At the r2SCAN molecular dynamics level, a recoiling Sb atom in AlSb in F4̄3m (bonded to 4 Al, 144-atom cell at 0 K, kicked along [-0.2 -1 -0.57], 29° from pointing at a bonded neighbour, on a line that passes 1.3 Å from the Al atom 2.3 Å ahead, one trajectory after a recoil of 17.2 eV) shows a time to peak potential energy of 224.8 fs, a distance of the primary knock-on atom (PKA) from its initial position when the potential energy is highest of 3.48 Å, an Al–Al distance of closest approach in the simulation cell of 2.55 Å, an Al–Sb distance of closest approach in the simulation cell of 2.10 Å and a Sb–Sb distance of closest approach in the simulation cell of 2.34 Å.